DFT results

| formula | space group | system | theory | remark | result |
|---|---|---|---|---|---|
| Ge(110), with one H on each top Ge atom | - | etch step (*Ge)Ge(OH)3 + H2O(g) + NH3(g) → *GeH + Ge(OH)4(g) + NH3(g) (H2O breaking the last Ge-Ge back bond, with NH3 as the proton's relay; once the site has reacted with 2 H2O), 1.36 nm² cell | transition-state theory on HSE06-D3(BJ)//r2SCAN+rVV10 | r2SCAN+rVV10 missed its lab check on barriers | log₁₀ of the surface reaction rate constant k (s⁻¹) from the adsorbed state at 25 °C -3.8; log₁₀ of the surface reaction rate constant k (s⁻¹) from the adsorbed state at 250 °C 3.1; log₁₀ of the surface reaction rate constant k (s⁻¹) from the adsorbed state at 600 °C 6.8 |
| metathesis reaction Nb(CH3)3Cl2(g) + SiH3N(CH3)2(g) → Nb(N(CH3)2)(CH3)3Cl(g) + SiH3Cl(g) | - | - | transition-state theory with Eckart tunneling on r2SCAN-D4//ωB97X-D3(BJ) | not checked against measurements | log10 k at 100 °C (high-pressure limit, k in cm³ molecule⁻¹ s⁻¹) -26.5; log10 k at 200 °C (high-pressure limit, k in cm³ molecule⁻¹ s⁻¹) -24.4; log10 k at 300 °C (high-pressure limit, k in cm³ molecule⁻¹ s⁻¹) -22.9; log10 k at 400 °C (high-pressure limit, k in cm³ molecule⁻¹ s⁻¹) -21.9 |
| NbN | P-6m2 | nickel diffusion via vacancies, N-site substitutional–vacancy pair, vacancy also on the N site | PBEsol on r2SCAN geometries | not checked against measurements | Eb(solute–vacancy), with Eb > 0 for attraction 0.78 eV |
| bare Ru(0001) | - | gain peak (mostly the C-H stretch of CH3 bonded to N) in the infrared difference spectrum (after less before, reacting groups only, field normal to the surface, 20 cm-1 line width) of the step Ti(NMe2)4 → Ti(NMe2)3* + NMe2*, 1.0 nm² cell | r2SCAN+rVV10 | such values missed their lab check in r2SCAN+rVV10; the product may have lower forms | harmonic frequency 3113 cm-1 |